Calculated properties

Formula & Symmetry & Theory & Lightness in the CIE L*a*b* color space & Redness (a*) & Colour coordinate b* & C* (CIELAB color) \\
\hline
Ti4Mo3Zn & No. 47 & DFT-r2SCAN & 81 & -2 & 3 & 4 \\